We ran r2SCAN+rVV10 on an antipolar Pbca ZrO2 (011) slab in vacuum (8 cation layers) (indexed on a 10.1 × 5.3 × 5.1 Å cell, with 6 H2O taken up on each face per 74 Å² cell) (remark: not checked against measurements; sensitive to the arrangement of H) and found that its abs. face-to-face vacuum-level offset is 0.01 eV and its IE shift vs. bare film (from bulk Ev, avg. of both faces) is -0.84 eV. When an isolated slab with 4 metal-atom layers built from bulk non-polar Pbcn HfO2 in the (110) orientation (indexed on a 4.9 × 5.7 × 5.2 Å cell, with 3 H2O taken up on each face per 39 Å² cell) is calculated with r2SCAN+rVV10 (remark: not checked against measurements; some molecules are loosely bound and turn easily; sensitive to the arrangement of H), the abs. face-to-face vacuum-level offset is 0.01 eV and the IE shift vs. bare film (from bulk Ev, avg. of both faces) is 0.38 eV.